{"formula": "hydrogen-terminated silicon (110) with one Si-H bond per top-layer atom", "case": "etch step (*Si)(*SiH)2Si(OH) + H2O(g) + NH3(g) → (*Si)(*SiH)Si(OH)2 + *SiH2 + NH3(g) (H2O breaking the Si-Si chain bond, with NH3 as the proton's relay), 1.25 nm² surface cell", "xc": "transition-state theory on HSE06-D3(BJ)//r2SCAN+rVV10 with a ωB97M-V cluster correction", "remark": "r2SCAN+rVV10 missed its lab check on barriers", "decadic logarithm of the barrier-crossing rate constant in s⁻¹ from the adsorbed state at 25 °C": -28.7, "decadic logarithm of the barrier-crossing rate constant in s⁻¹ from the adsorbed state at 250 °C": -11.8, "decadic logarithm of the barrier-crossing rate constant in s⁻¹ from the adsorbed state at 600 °C": -2.7}
{"formula": "NiSi2", "sg": "Fm-3m", "case": "(110) surface, fluorite-type structure, 17.1 Å slab, relaxed in the 1×1 cell, cut between atomic planes 1.90 Å apart, with Ni and Si outermost on both sides, for the Ni atom 0.07 Å below the outermost atom", "xc": "r2SCAN meta-GGA", "outward relaxation relative to the bulk-terminated position [Å]": -0.06, "in-plane displacement from the bulk position [Å]": 0.00, "Bader charge [e]": -0.68, "shortest Ni-Si interatomic distance [Å]": 2.246}
{"formula": "O_i in amorphous InGaZnO4", "case": "at a site where it rests at charge 0 as a peroxide ion, with O bonded to Ga at 1.94 Å, Ga at 2.32 Å, and O bonded to Ga at 1.89 Å, Zn at 2.27 Å, Zn at 2.36 Å", "xc": "HISS", "remark": "a learned potential made the glass; not checked against measurements, and a related check on crystals missed; a single hole may be bound too weakly; one site in one model", "effective correlation energy U [eV]": -1.42}
{"formula": "interstitial H near the interface of pseudomorphic Si on Si0.75Ge0.25(001)", "case": "d = 8.2 Å from interface 1 into Si0.75Ge0.25, q = +1: 2 Si neighbours, q = -1: 1 Si neighbours", "xc": "r2SCAN meta-GGA", "remark": "one site in one model; shallow levels aren't counted", "stable charge state q at E_F = E_V (Si0.75Ge0.25) [e]": 1, "stable charge state at the CBM of Si0.75Ge0.25 [e]": -1}
{"formula": "am-In2O3", "case": "O atom (bonded to 4 In; 2.68 Å from the defect) at interstitial H (charge -1; as H on metal; nearest metals In at 1.8 Å, In at 2.3 Å, In at 2.5 Å, In at 2.5 Å and In at 3.2 Å)", "xc": "HSE06 on r2SCAN geometries", "remark": "such values missed their lab check; a learned potential made the glass; usually not the lowest form at this charge", "NQCC C_Q for ¹⁷O [MHz]": -1.79}
{"formula": "monoclinic HfO2", "sg": "P21/c", "case": "Al on Hf's site next to Si on Hf's site, charge -1", "xc": "r2SCAN meta-GGA", "Bader charge of one O atom 2.9 Å from the defect center [e]": -1.38, "Bader charge of one O atom 3.0 Å from the defect center [e]": -1.49, "Bader charge of one Hf atom 3.1 Å from the defect center [e]": 2.63, "Bader charge of one O atom 3.4 Å from the defect center [e]": -1.29, "Bader charge of one O atom 3.5 Å from the defect center [e]": -1.41, "Bader charge of one O atom 3.8 Å from the defect center [e]": -1.28}
{"formula": "pristine W(110)", "case": "Mo(CO)6 adsorbed on a full inhibitor layer of hexafluoroacetylacetone (enol) (bound by Hhfac → C5HO2F6* + ½ H2; 2.0 per nm²), less one molecule per cell,, 1.48 nm² supercell", "xc": "transition-state theory on optB88-vdW//r2SCAN+rVV10", "remark": "not checked against measurements; with estimated vibrations", "Arrhenius parameter E_a of molecular desorption at 250 °C [eV]": 3.35, "lg(k_des/s⁻¹), molecular desorption, T = 150 °C": -20.4, "lg(k_des/s⁻¹), molecular desorption, T = 250 °C": -12.8, "lg(k_des/s⁻¹), molecular desorption, T = 350 °C": -7.6}
{"formula": "isolated neutral Sc–Se atom pair", "case": "lowest of the calculated electronic states", "xc": "scalar-relativistic r2SCAN", "E_HOMO at R = 0.25 Å [eV]": -4.33, "E_HOMO at R = 0.3 Å [eV]": -3.90, "E_HOMO at R = 0.35 Å [eV]": -3.64, "E_HOMO at R = 0.4 Å [eV]": -4.02, "E_HOMO at R = 0.45 Å [eV]": -4.98, "E_HOMO at R = 0.5 Å [eV]": -4.31}
{"formula": "dissociative electron capture by gaseous CF3CF2CHF2 to give CF3CF2CHF⁻ and atomic fluorine", "case": "parent molecule: 1,1,1,2,2,3,3-heptafluoropropane", "xc": "B2GP-PLYP-D3(BJ)//ωB97X-D3(BJ)", "remark": "not checked against measurements", "E_th (thermochemical, 0 K) [eV]": 3.22}
{"formula": "bare (110) face of NiAl", "case": "C atom (bonded to 3 H and O; one of 4 alike) of intact adsorbed Ti(OMe)4, 1.08 nm⁻² coverage", "xc": "RPBE ΔSCF on r2SCAN+rVV10 geometries", "remark": "not checked against measurements", "core-level C 1s binding-energy shift (relative to C bonded to 3 H and O in gaseous Ti(OMe)4, after adding the adsorbate-free surface's work function) [eV]": -0.88}
{"formula": "gaseous WHCl5", "xc": "ωB97X-D3(BJ)", "dipole moment [D]": 0.90}
{"formula": "gaseous TiCl3(StBu)", "case": "name: (tert-butanethiolato)trichlorotitanium", "xc": "r2SCAN-D4//ωB97X-D3(BJ)", "remark": "not checked against measurements; the ion is at best metastable", "IE_ad [eV]": 8.82}
{"formula": "SiHI2(a) → SiI2(a) + H(a) on the Si-terminated (10-12) face of TaSi2", "xc": "harmonic transition-state theory on r2SCAN+rVV10//rev-vdW-DF2", "remark": "the same calculation in rev-vdW-DF2 missed its lab check on barriers", "log10(k_f/s⁻¹) at 200 °C": 11.2, "log10(k_f/s⁻¹) at 300 °C": 11.5, "log10(k_f/s⁻¹) at 400 °C": 11.7, "lg(k_rev/s⁻¹) at 300 °C, site-normalised, unit coverages": 9.4}
{"formula": "isolated neutral Na–Sn atom pair", "case": "most stable electronic state found, E = 0 for the dissociated atoms", "xc": "scalar-relativistic PBE0", "remark": "not checked against measurements", "interatomic potential energy U(r) at r = 0.6 Å [eV]": 607.0, "interatomic potential energy U(r) at r = 0.7 Å [eV]": 371.8, "interatomic potential energy U(r) at r = 0.8 Å [eV]": 239.8, "interatomic potential energy U(r) at r = 0.9 Å [eV]": 154.3, "interatomic potential energy U(r) at r = 1 Å [eV]": 97.41, "interatomic potential energy U(r) at r = 1.1 Å [eV]": 62.08}
{"formula": "Ge-doped GaAs (F-43m, 6.25% of Ga sites substituted, 1.4×10²¹ cm⁻³)", "case": "periodically doped with neutral impurities, r2SCAN cell parameters from before doping, excluding SOC", "xc": "r2SCAN meta-GGA", "remark": "not checked against measurements", "doping-induced shift of the lowest level of the split conduction band edge [eV]": -0.254, "fraction of conduction-band-edge spectral weight in the lowest of the split levels [%]": 88, "E(2nd-lowest split CBM level, doped) − E_CBM(undoped) [eV]": 0.621, "Bloch spectral weight of the next-to-lowest level of the split CB edge [%]": 10}
{"formula": "single Mo atom adsorbed on the Cu(110) surface at a biaxial tensile strain of 1.5%", "xc": "transition-state theory on PBEsol with r2SCAN+rVV10's prefactor", "remark": "not checked against measurements; the adatom is metastable, as it's lower once it enters or rearranges the surface; the prefactor is assumed, and may be tenfold off", "exchange rate per path with a surface atom at 25 °C [s⁻¹]": 1.1e+09, "exchange rate per path with a surface atom at 100 °C [s⁻¹]": 4.8e+09, "exchange rate per path with a surface atom at 250 °C [s⁻¹]": 2.5e+10, "exchange rate per path with a surface atom at 400 °C [s⁻¹]": 6.3e+10}
{"formula": "Cu2O(100) with 5.6×10¹⁴ cm⁻² bridging OH (copper native oxide model)", "case": "reaction [C4H9O3P]H* + HfCl4 → [C4H9O3P]HfCl3* + HCl at a full inhibitor layer of butylphosphonic acid (bound by BuPO3H2 + OH* → PC4H10O3* + H2O; 5.6 per nm²), 1.43 nm² periodic slab, gas held at 10 Pa", "xc": "transition-state theory on rev-vdW-DF2//r2SCAN+rVV10", "remark": "not checked against measurements; from a constrained structure, not a true saddle; the final products' energy is unknown; with estimated vibrations", "common logarithm of the net per-site reaction rate in s⁻¹ at 150 °C, competition from other reactions ignored": -50.7, "common logarithm of the net per-site reaction rate in s⁻¹ at 250 °C, competition from other reactions ignored": -41.0, "common logarithm of the net per-site reaction rate in s⁻¹ at 350 °C, competition from other reactions ignored": -34.5}
{"formula": "bare Pt(111)", "case": "reaction Ru(tmm)(CO)3 → Ru(tmm)(CO)2* + CO* (Ru(tmm)(CO)3 = tricarbonyl(trimethylenemethane)ruthenium) at a full inhibitor layer of aniline (bound by aniline → aniline*; 1.8 per nm²), 1.67 nm² cell, gas at 10 Pa", "xc": "transition-state theory on rev-vdW-DF2//r2SCAN+rVV10", "remark": "not checked against measurements; from a constrained structure, not a true saddle; the inhibitors move aside, over an unknown barrier; the top may be a constrained point on the way into the layer; with estimated vibrations", "log10(k/s⁻¹) from the adsorbed state at 250 °C": 5.9}
{"formula": "gallium nitride (GaN)", "case": "vacancy–phosphorus complex (V_N–P_N), charge 0, spin 1/2, about Cs symmetry, nucleus: Ga with 4 N at 1.94 to 1.95 Å, 3.2 Å from the atom with the most spin, mean of 2 alike", "xc": "HSE06 hybrid DFT", "e²qQ/h for ⁶⁹Ga [MHz]": -2.57, "electric field gradient asymmetry parameter": 0.72, "spin-up minus spin-down electron count in the atom's Voronoi cell [electrons]": 0.006, "net s-electron spin within the atom's projector augmented-wave sphere [electrons]": 0.002, "net p-electron spin within the atom's projector augmented-wave sphere [electrons]": 0.003, "N_d↑ − N_d↓ in the atom's PAW sphere [electrons]": 0.001}
{"formula": "the reaction CF3C(O)O* → CF3CO* + O* on Ru(0001)", "xc": "RPBE//rev-vdW-DF2", "activation energy from the adsorbed reactant [eV]": 1.11}
{"formula": "rhodium silicide (RhSi)", "sg": "Pnma", "case": "rhodium self-interstitial (Rh_i)", "xc": "PBEsol + dilute-defect thermodynamics", "remark": "not checked against measurements; may depend on the cell's size", "effective energy of formation of the defect at low temperature, stoichiometric crystal [eV]": 3.00}
{"formula": "dissociative electron capture by gaseous CrO3 to give CrO2⁻ and atomic oxygen", "xc": "PBE0-D3(BJ)//ωB97X-D3(BJ)", "remark": "not checked against measurements; the double hybrid and the other functionals disagree", "E_th (thermochemical, 0 K) [eV]": 1.45}
{"formula": "gaseous SiCl2(OH)2⁻", "case": "doublet, anion of: dichlorodihydroxysilane", "xc": "ωB97X-D3(BJ)", "Hirshfeld spin population per hydroxo ligand": 0.05}
{"formula": "amorphous SiO2 with a surface OH density of 4.1 nm⁻²", "case": "band of the C-H stretch of CH2 bonded to C and N (the lower in wavenumber of 2 such; one mode per cell) at the reacting site after the step O-H* + O-Hf(NEtMe)3* → (O)2Hf(NEtMe)2* + HNEtMe (earlier: Hf(NEtMe)4 binds at O-H and loses NEtMe as HNEtMe), cell area 1.5 nm²", "xc": "DFT (PBEsol)", "remark": "one small patch, and a learned potential made the glass; the product may have lower forms", "average bond length for the stretching mode [Å]": 1.113}